Simulation summary

When MoSi2-type Au2Al (space group I4/mmm) is calculated with GGA-PBEsol, the formation energy per atom is -0.4 eV per atom. In experiments on Au2Al (phase not stated), the formation enthalpy is -25 kcal/mol (298 K).
We ran HSE on In2Al2AsSb3 (space group Pmm2) (+1.6% (100) biaxial strain) and found that its calculated bandgap energy is 0.7 eV.
We ran r²SCAN on HfWN (space group P31m) (+0.8% biaxial strain in the (11-20) plane) and found that its near-Fermi-level density of states (DOS, window half-width ≈ 0.2 eV) is 0.278 states/eV per atom, its E(ε) − E(0) is 2.788 meV per atom and its avg. in-plane stress (+ = tension) is 4.163 GPa.
We ran mBJ on MgCd2Zn3Se6 (space group P31m) (+2.4% uniaxial strain along [1-100]) and found that its calculated bandgap energy is 2.6 eV.
We ran PET-OMAD-S (machine-learned potential) on Si5Ge2Sn3 (space group R3m) and found that its lowest optical phonon frequency at Γ (imaginary shown as negative) is 12.74 cm⁻¹.
When Ba2PbSnO6 (space group Fm-3m) is calculated with MACE-MPA-0 (machine-learned potential), the volume is 16 Å³ per atom.
When Sn9Si7 (space group Cmm2) is calculated with PBE+D3 (remark: doubtful: the gap is so narrow that the bands may be crossed or inverted), the calculated direct gap Eg,dir is 0.225 eV.
We ran GGA-PBEsol on ScGaN2 (space group R-3m) (constrained to the ScInN2 lattice) and found that its mean electronic dielectric constant ε∞ is 10.13 and its lowest optical phonon frequency at Γ (imaginary shown as negative) is 25.98 cm⁻¹.
We ran rSCAN on iron palladium (space group Pm-3m) (remark: not the ground state) and found that its magnetization M is 1.8 Bohr magnetons per atom. Experiment gives FePd (disordered fcc, Fm-3m) a saturation moment per atom of 1.5 μB (298 K, atomically disordered).
We ran GGA-PBE on BaCaSb4 (space group Pm) (+1.6% (001) biaxial strain) and found that its largest Ca–ligand distance in the first coordination shell is 3.669 Å and its (001) out-of-plane strain is -1.585 %.
When a sheet of Sn5S9Se (+2% biaxial strain in its plane) is calculated with r²SCAN (remark: doubtful), the E_vac − E_CBM is 5.3 eV.
We ran GGA-PBE on Dy2Fe3Ga2Ge3 (space group Ibam) and found that its formation energy per atom is -0.4 eV per atom.